* pyrochlore Yb2Ti2O7: r²SCAN Ti–O nearest-neighbor distance 1.95 angstrom, Yb–O nearest-neighbor distance 2.17 angstrom
* double perovskite Cs2NaInCl6: r2SCAN+rVV10 In–Cl nearest-neighbor distance 2.52 angstrom, Na–Cl nearest-neighbor distance 2.71 angstrom, Cs–Cl nearest-neighbor distance 3.70 angstrom
* AgAu2F12 (P-1): r2SCAN+rVV10 Au–F nearest-neighbor distance 1.87 angstrom, Ag–F nearest-neighbor distance 2.10 angstrom
* BaMnO3 (P63cm): r2SCAN+U Mn–O nearest-neighbor distance 1.90 angstrom, Ba–O nearest-neighbor distance 2.82 angstrom
* ordered Sr0.5Ca0.5AlSiN3 (P1): r²SCAN Si–N nearest-neighbor distance 1.71 angstrom, Al–N nearest-neighbor distance 1.84 angstrom, Ca–N nearest-neighbor distance 2.43 angstrom, Sr–N nearest-neighbor distance 2.60 angstrom
* SnV2WO8 (Cmmm): r2SCAN+U W–O nearest-neighbor distance 1.90 angstrom, Sn–O nearest-neighbor distance 1.99 angstrom, V–O nearest-neighbor distance 2.00 angstrom
* ordered Hg0.8Cd0.2Te0.2Se0.8 (I-4m2): r2SCAN+rVV10 Cd–Se nearest-neighbor distance 2.65 angstrom, Hg–Se nearest-neighbor distance 2.67 angstrom, Hg–Te nearest-neighbor distance 2.80 angstrom
* Nd2Pt2O7 (Fd-3m): r²SCAN Pt–O nearest-neighbor distance 2.04 angstrom, Nd–O nearest-neighbor distance 2.26 angstrom
* CaRh3B2 (P6/mmm): r²SCAN Rh–B nearest-neighbor distance 2.17 angstrom, minimum Ca–Ca interatomic distance 2.91 angstrom
* Ga2P3O9F3 (P6_3/m): r²SCAN P–O nearest-neighbor distance 1.50 angstrom, P–F nearest-neighbor distance 1.53 angstrom, Ga–O nearest-neighbor distance 1.89 angstrom
* Bi3AsTe6 (R3m): r2SCAN+rVV10 As–Te nearest-neighbor distance 2.88 angstrom, Bi–Te nearest-neighbor distance 3.04 angstrom
* Cu2GeS3 (Cmc2_1): r²SCAN Ge–S nearest-neighbor distance 2.21 angstrom, Cu–S nearest-neighbor distance 2.28 angstrom
* inverse spinel Co2TiO4 (Imma): r2SCAN+U Ti–O nearest-neighbor distance 1.95 angstrom, Co–O nearest-neighbor distance 1.96 angstrom
* ordered FeSe0.5S1.5 (Pm): r²SCAN Fe–S nearest-neighbor distance 2.22 angstrom, Se–S nearest-neighbor distance 2.32 angstrom
* Fe2F5·2H2O (C2/c): r2SCAN+U O–H nearest-neighbor distance 0.97 angstrom, H–F nearest-neighbor distance 1.84 angstrom, Fe–F nearest-neighbor distance 1.93 angstrom
* LaCo2As2 (I4/mmm): r²SCAN Co–As nearest-neighbor distance 2.33 angstrom, La–As nearest-neighbor distance 3.23 angstrom